Computed values

At the DFT-PBEsol level, a slab cut parallel to the (110) plane of CoGa (around 12 angstroms thick, outermost gallium swapped out for aluminum) shows a WF of 4.94 eV.

At the DFT-PBEsol level, YCrO4 (001) (I41/a, tetragonal) (8.4 Å thick film) shows a WF of 4.85 eV.

At the DFT (LDA) level, Hf2V2CN3 (010) (C2/m, monoclinic) (7.7 Å thick film) shows a WF of 3.59 eV.

At the r2SCAN+SOC level, PtPdGeSi (010) (Pmc21, orthorhombic) (12.2 Å thick film) shows a WF of 4.28 eV.

According to DFT (LDA), orthorhombic NiGe (001) (5.7 Å thick film) has a WF of 4.46 eV.

At the DFT-PBEsol level, a slab cut parallel to the (10-10) plane of AuS (around 10 angstroms thick, outermost sulfur swapped out for selenium) shows a WF of 5.40 eV.

According to DFT-PBEsol, the (010) surface of Ti2HfCN2 (Immm) (6.6 Å film) has a WF of 3.00 eV.

At the DFT-HSE06 level, the (100) surface of RuSe2 (Pnnm) (12.3 Å film) shows a WF of 5.12 eV.

At the revPBE level, HfTiSi2 (010) (Pmc21, orthorhombic) (5.1 Å thick film) shows a WF of 4.01 eV.

At the MS2 level, Cu3Sn (0001) (P63/mmc, hexagonal) (8.5 Å thick film) (remark: doubtful) shows a WF of 4.61 eV.

According to DFT (LDA), the (100) surface of Zr4AgCu (C2/m) (17.1 Å film) has a WF of 4.14 eV.

At the WC level, NiCu2 (111) (Fm-3m, cubic) (15.9 Å thick film) shows a WF of 5.10 eV.